First-principles data

[GGA-PBEsol] BeCd₃S₂Se₂ (R3m), (101̄0) biaxial strain, ε = +0.5%: lowest zone-centre optic mode frequency (negative when imaginary) = 29.32 cm^-1
[SevenNet-0 (machine-learned potential)] Y-Zn-Ga compound YZnGa₅ (P4/mmm): lowest zone-centre optic mode frequency (negative when imaginary) = 23.47 cm^-1
[GGA-PBEsol] Ruddlesden-Popper Ba₂ZrO₄ (I4/mmm), under 3 GPa pressure: lowest zone-centre optic mode frequency (negative when imaginary) = 85.56 cm^-1, average ε_∞ = 4.587, zero-frequency electronic refractive index (directional average) = 2.142, linear birefringence (e-ray index minus o-ray index) = 0.041
[r2SCAN meta-GGA] AlN (aluminum nitride) (R3m): lowest zone-centre optic mode frequency (negative when imaginary) = 145.0 cm^-1, directionally averaged lattice thermal conductivity κ_L at 300 K = 226.7 W m-1 K-1, basal-plane (⊥ c) lattice thermal conductivity at T = 300 K = 251.4 W m-1 K-1, orientation-averaged phonon thermal conductivity at 300 K for isotopically pure material = 227.0 W m-1 K-1; vs experiment: AlN (hexagonal, P63mc): thermal conductivity = 285 W/(m K); AlN (phase not stated): thermal conductivity = 180 W/(m K) (ceramic, sintered with 8% Y2O3, yttrium aluminate second phase)
[DFT-LDA] GeBi2Te4 (R3m): lowest zone-centre optic mode frequency (negative when imaginary) = 35.46 cm^-1
[GGA-PBEsol] Cd₄Zn₃S₅Te₂ (R3m), under biaxial strain of +1% in the (0001) plane, other dimensions fixed: lowest zone-centre optic mode frequency (negative when imaginary) = 18.38 cm^-1
[rVV10] ZrSe2I2 (C2/m), +2% biaxial strain in the (001) plane, other dimensions held: lowest zone-centre optic mode frequency (negative when imaginary) = 39.85 cm^-1
[SevenNet-0 (machine-learned potential)] CaSi2 (P6/mmm), on the lattice of BaSi2: lowest zone-centre optic mode frequency (negative when imaginary) = -150.8 cm^-1
[r2SCAN meta-GGA] Ga3AlP3Sb (R3m): lowest zone-centre optic mode frequency (negative when imaginary) = 51.89 cm^-1, directionally averaged lattice thermal conductivity κ_L at 300 K = 26.36 W m-1 K-1, basal-plane (⊥ c) lattice thermal conductivity at T = 300 K = 29.35 W m-1 K-1, lattice thermal conductivity κ_L along c at 300 K = 20.37 W m-1 K-1, orientation-averaged phonon thermal conductivity at 300 K for isotopically pure material = 27.22 W m-1 K-1
[r2SCAN meta-GGA] InAu2AsS4 (P1), on the lattice of InAu2AsSe4: lowest zone-centre optic mode frequency (negative when imaginary) = 30.97 cm^-1, average ε_∞ = 6.088, zero-frequency electronic refractive index (directional average) = 2.467
[r2SCAN meta-GGA] FePt3B2 (Fmm2): lowest zone-centre optic mode frequency (negative when imaginary) = -117.2 cm^-1
[GGA-PBEsol] ordered LiIn₀.₅Ga₀.₅Se₂ (I4̄): lowest zone-centre optic mode frequency (negative when imaginary) = 61.57 cm^-1, average ε_∞ = 6.035, zero-frequency electronic refractive index (directional average) = 2.457
[GGA-PBEsol] Cd₅SnS₄Se₂ (P3̄m1), lattice fixed to that of Pb₅SnS₄Se₂: lowest zone-centre optic mode frequency (negative when imaginary) = -114.7 cm^-1
[r2SCAN+D3(BJ)] bismuth aluminum selenide (Bi₃AlSe₆) (R3m): lowest zone-centre optic mode frequency (negative when imaginary) = 15.91 cm^-1
[MACE-MPA-0+D3(BJ) (machine-learned potential)] ordered InAs₀.₂₅P₀.₂₅Sb₀.₅ (I4̄), +2% [001] uniaxial strain, lateral dimensions fixed: lowest zone-centre optic mode frequency (negative when imaginary) = 43.39 cm^-1
[r2SCAN meta-GGA] strontium calcium gold silicide (Sr₂CaAu₃Si₆) (C2/m), lattice fixed to that of Sr₂CaPd₃Si₆ (remark: doubtful: it relaxed to a cell whose proportions differ from the given one's by over 8%): lowest zone-centre optic mode frequency (negative when imaginary) = 50.94 cm^-1
[PET-OMat-S (machine-learned potential)] Ni2STe (P-4m2), on the lattice of Cu2STe: lowest zone-centre optic mode frequency (negative when imaginary) = 97.86 cm^-1
[PET-MAD-S 1.6 (machine-learned potential)] SrPd4Ag (F-43m): lowest zone-centre optic mode frequency (negative when imaginary) = 60.31 cm^-1
[r2SCAN+D3(BJ)-ATM] Li₆PO₅I (F4̄3m): lowest zone-centre optic mode frequency (negative when imaginary) = 130.4 cm^-1, average ε_∞ = 2.968, zero-frequency electronic refractive index (directional average) = 1.723, linear birefringence (e-ray index minus o-ray index) = 0.000
[GGA-PBEsol] Ta2W4Nb (R-3m): lowest zone-centre optic mode frequency (negative when imaginary) = 129.1 cm^-1
[r2SCAN+D3(BJ)] TaHfMoS6 (P3m1): lowest zone-centre optic mode frequency (negative when imaginary) = 18.45 cm^-1
[PET-OMAD-S (machine-learned potential)] V₂CO (R3m): lowest zone-centre optic mode frequency (negative when imaginary) = 230.1 cm^-1
[r2SCAN meta-GGA] ZrGeSb (P4/nmm), -1% [001] uniaxial strain: lowest zone-centre optic mode frequency (negative when imaginary) = 96.98 cm^-1
[GGA-PBEsol] tungsten germanide (W₇Ge) (Pm3̄): lowest zone-centre optic mode frequency (negative when imaginary) = 93.32 cm^-1, electron-phonon coupling constant λ = 0.496, electron mean free path at 300 K = 5.358 nm